Calculated properties

- Sn3Pb3Se4S2 (P1): r²SCAN+rVV10 E_f -0.52 eV/atom
- Co-Ag-Cu compound Co3Ag2Cu3 (P3m1): PBEsol E_f 0.20 eV/atom
- TaHf3CN3 (P4/mmm): HSE06 E_f -1.49 eV/atom
- Co2Ni2GePb (P4mm): SOGGA E_f 0.14 eV/atom